* BaSc2As2O (P4/mmm, tetragonal): DFT-r2SCAN mean atoms-in-molecules (AIM) basin volume for Ba 28.0 Å3, mean atoms-in-molecules (AIM) basin volume for Sc 10.3 Å3, mean atoms-in-molecules (AIM) basin volume for As 34.6 Å3, mean atoms-in-molecules (AIM) basin volume for O 14.4 Å3
* Fr4NaBr5 (I4, tetragonal): r²SCAN+rVV10 mean atoms-in-molecules (AIM) basin volume for Fr 45.6 Å3, mean atoms-in-molecules (AIM) basin volume for Na 11.0 Å3, mean atoms-in-molecules (AIM) basin volume for Br 47.9 Å3
* RbLiBeCl4 (P2_1/m, monoclinic): DFT-r2SCAN mean atoms-in-molecules (AIM) basin volume for Rb 28.5 Å3, mean atoms-in-molecules (AIM) basin volume for Li 3.8 Å3, mean atoms-in-molecules (AIM) basin volume for Be 1.8 Å3, mean atoms-in-molecules (AIM) basin volume for Cl 32.5 Å3
* RbLiTiS3 (C2/c, monoclinic): DFT-r2SCAN mean atoms-in-molecules (AIM) basin volume for Rb 26.8 Å3, mean atoms-in-molecules (AIM) basin volume for Li 3.8 Å3, mean atoms-in-molecules (AIM) basin volume for Ti 9.6 Å3, mean atoms-in-molecules (AIM) basin volume for S 32.7 Å3